Computed values

Compound & Case & Theory & Remark & Stable charge state at the VBM of 4H-SiC [e] & Equilibrium charge state at E_F = E_C in 4H-SiC [e] \\
\hline
Si vacancy near the interface of nitrided SiO₂ on the polar faces of 4H-SiC & 0.6 Å into the 4H-SiC from interface 1, the Si face, (0001), of 4H-SiC against nitrided SiO2, at a site bonded to 3 C + 1 N & HSE06 hybrid DFT & one site in one model; shallow levels aren't counted; the defect moves or rebonds away from this site & 2 & -3 \\